Computed values

According to LDA, GaBNP (P3m1) has a calculated smallest direct gap of 0.586 eV. At the r2SCAN level, IrCo (R-3m) (remark: not the ground state) shows a net moment of 1.29 μB/atom. At the PBEsol level, ZrTi2MoN4 (R3m) (+3.6% biaxial strain in the (10-10) plane) shows a volume of 10.5 Å³/atom. According to PBE, tetragonal Ruddlesden-Popper Sr3Hf2O7 has a mean electron mass of 0.52 m_e.